DFT results

Within PET-MAD-S 1.6 (machine-learned potential), monoclinic Ga3AlNSbAs2 (space group Pm) is found to have a volume of 20.6 Å³/atom.
Within PBEsol, cubic Ca6HfSe8 (space group Fm-3m) is found to have an energy of formation of -1.89 eV/atom.